Calculated properties

low-cristobalite SiO2(101) (single-silanol coverage: 4.9 nm⁻²), band of the La-O stretch of OH bonded to La (one mode per cell) at the reacting site after the step La-O-H* + HfCl4 → La-O-HfCl3* + HCl (earlier: LaCp3 binds at O-H and loses Cp as CpH, then H2O replaces the grafted group's Cp with OH, releasing CpH (twice)), cell area 1.6 nm² by r²SCAN+rVV10 (remark: such values missed their lab check in r2SCAN+rVV10; the product may have lower forms; less sure, as it couples to atoms that were held) => harmonic wavenumber 484 cm-1, harmonic wavenumber with D in place of H 469 cm-1
hydroxylated (001)-oriented monoclinic HfO2 surface with 7.6 × 10¹⁴ bridging OH/cm², band of the bend of OH bonded to two Hf (the 2nd highest in wavenumber of 3 such; 3 modes per cell) at the reacting site after the step O-H* + O-MoO2Cl* → (O)2MoO2* + HCl (earlier: MoO2Cl2 binds at O-H and loses Cl as HCl), cell area 1.1 nm² by DFT-PBEsol (remark: such values missed their lab check in r2SCAN+rVV10; the product may have lower forms) => harmonic wavenumber (intensity-weighted mean) 814 cm-1
H-passivated Ge(100)-2×1 surface made up of H–Ge–Ge–H dimers, band of the antisymmetric N-C stretch of CH3 bonded to N (one mode per cell) at the reacting site after the step Ge-H* + SiMe3(NMe2) → Ge-NMe2* + SiHMe3, cell area 1.3 nm² by rev-vdW-DF2 (remark: the product may have lower forms) => harmonic wavenumber 1156 cm-1
clean (111) surface of iridium, band of the bend of CH bonded to two C and Ir (mixed with the C-C stretch of CH bonded to two C and Ir; bend of CH bonded to two C and Ru; the 3rd highest in wavenumber of 5 such; 2 modes per cell) at the reacting site after the step RuCp2 → Ru(C5H5)* + C5H5*, cell area 1.0 nm² by rev-vdW-DF2 (remark: such values missed their lab check in r2SCAN+rVV10; the product may have lower forms) => harmonic wavenumber (intensity-weighted mean) 1033 cm-1
silicon (001) (clean, 2x1 reconstruction), band of the wag of GeH2 bonded to Ge (one mode per cell) at the reacting site after the step Ge2H6(g) → Ge2H5* + H* (at neighbouring atoms of two dimers in one row (bare Si and bare Ge)), cell area 2.4 nm² by r²SCAN+rVV10 (remark: the product may have lower forms) => harmonic wavenumber 503 cm-1, harmonic wavenumber with D in place of H 366 cm-1
amorphous InGaZnO4 with a surface OH density of 6.9 nm⁻², band of the Zr-Cl stretch of Cl bonded to Zr (one mode per cell) at the reacting site after the step O-ZrCl3* + H2O → O-ZrCl2(OH)* + HCl (earlier: ZrCl4 binds at O-H and loses Cl as HCl), cell area 1.2 nm² by r²SCAN+rVV10 (remark: such values missed their lab check in r2SCAN+rVV10; one small patch, and a learned potential made the glass; other bonds also changed, which the equation doesn't show; the product may have lower forms) => harmonic wavenumber 399 cm-1, harmonic wavenumber with D in place of H 397 cm-1
CuAu-I ordered As2GaIn, S_As–Be_Ga center, In and Ga in alternate (001) planes (the real alloy is mostly random), charge 0, Cs symmetry, local vibrational mode: the highest of 3 by PBEsol at r²SCAN's lattice => harmonic wavenumber (64-site cell, one k-point) 447 cm-1
bare β-Si3N4(0001), gain peak (mostly the antisymmetric C-H stretch of CH3 bonded to N; the lower in wavenumber of 2 such) in the infrared difference spectrum (after less before, reacting groups only, field normal to the surface, 20 cm-1 line width) of the step SiMe3(NMe2) → SiMe3* + NMe2*, 1.5 nm² cell by r²SCAN+rVV10 (remark: such values missed their lab check in r2SCAN+rVV10; the product may have lower forms) => harmonic wavenumber 3028 cm-1
hydroxylated (0001) face of La2O3 in the hexagonal phase with an areal density of 10.0 OH per nm², band of the O-H stretch of OH bonded to three La (3 modes per cell) at the reacting site after the step O-H* + MoO2Cl2 → O-MoO2Cl* + HCl, cell area 1.2 nm² by DFT-PBEsol (remark: such values missed their lab check in r2SCAN+rVV10; one of several forms of this termination; the product may have lower forms) => harmonic wavenumber (intensity-weighted mean) 3684 cm-1
hydroxyl-terminated α-Al2O3(0001) (15.3 μ-OH/nm²), band of the O-H stretch of OH bonded to two Al (one mode per cell) at the reacting site before the step O-SiMe3* + TiCl4 → O-TiCl3* + SiMe3Cl (earlier: SiMe3(NMe2) binds at O-H and loses NMe2 as HNMe2), cell area 1.4 nm² by r²SCAN+rVV10 (remark: such values missed their lab check in r2SCAN+rVV10) => harmonic wavenumber 3800 cm-1, anharmonic wavenumber (Morse estimate) 3612 cm-1, harmonic wavenumber with D in place of H 2765 cm-1
2H-moly disulfide, O_S–F_S center, 2H polytype, at the measured lattice, charge +1, C3v symmetry, local vibrational mode: the highest of 3, shared by the defect's F and O by DFT (r2SCAN) => harmonic wavenumber 571 cm-1, harmonic wavenumber (¹⁸O in place of ¹⁶O at the defect's O) 547 cm-1
wurtzite GaN [P63mc], B on Ga's site next to Ca on Ga's site, charge -1, Cs symmetry, local vibrational mode: the 8th highest of 8 found about its light atoms, in a phonon gap by DFT (r2SCAN) (remark: its lab check passed, but had no case like this; the structure may be metastable in r2SCAN) => harmonic wavenumber 447 cm-1, harmonic wavenumber (¹⁰B in place of ¹¹B at the defect's B) 451 cm-1
MgO [Fm-3m], B on Mg's site next to Na on Mg's site, charge -1, Cs symmetry, local vibrational mode: the 2nd highest of 3 by RPBE at r²SCAN's lattice (remark: its lab check passed, but had no case like this) => harmonic wavenumber 742 cm-1
bixbyite diindium trioxide, Be_In, charge -1, C1 symmetry, local vibrational mode: the 2nd highest of 3 found about its light atoms by HSE06 at r²SCAN's lattice (remark: its lab check passed, but had no case like this) => harmonic wavenumber 737 cm-1
aluminium nitride, H_i–Hf_Al center, charge 0, Cs symmetry, local vibrational mode: the 2nd highest of 3 by HSE06 at r²SCAN's lattice => harmonic wavenumber 1471 cm-1
bare Cu(111), band of the skeletal bend at C bonded to Mo and O (mixed with the skeletal bend at Mo bonded to five C and four Cu; the 2nd highest in wavenumber of 3 such; 4 modes per cell) at the reacting site after the step Mo(CO)6 → Mo(CO)5* + CO*, 0.9 nm² cell by DFT-PBEsol (remark: such values missed their lab check in r2SCAN+rVV10; the product may have lower forms) => harmonic wavenumber (intensity-weighted mean) 472 cm-1